Crystal	Functional	Remark	Activation barrier relative to the adsorbed reactant [eV]
the reaction CNH* → NH* + C* on Ru(10-11)	r2SCAN+rVV10//rev-vdW-DF2	the same calculation in rev-vdW-DF2 missed its lab check	0.84
the reaction CCO* → CO* + C* on Mo(321)	rev-vdW-DF2	this method missed its lab check	0.85